DFT (PBEsol) predicts that VFe2Cu (I-4m2, #119) (with the lattice vectors of VCuPd2) (remark: doubtful) has a computed energy band gap of 0.00 eV.
HSE06+D3 gives HfCl2Br2 (P2/c, #13) a computed energy band gap of 4.61 eV.